First-principles data

ruthenium vanadium oxide (Ru2VO6) (P-421m)
functional: SevenNet-l3i5 (machine-learned potential)
bulk modulus B_0: 216 GPa

BaSeBr (Immm), on the lattice of BaSBr
functional: GGA-PBEsol
bulk modulus B_0: 28 GPa

Mn-Co-Pt-Ni compound Mn2Co2PtNi3 (C2/m)
functional: PET-OMat-S (machine-learned potential)
remark: not the ground state
bulk modulus B_0: 211 GPa

barium cobalt platinum nitride (Ba2CoPtN) (P4/mmm)
functional: HSE06 hybrid DFT
remark: not the ground state; doubtful
bulk modulus B_0: 71 GPa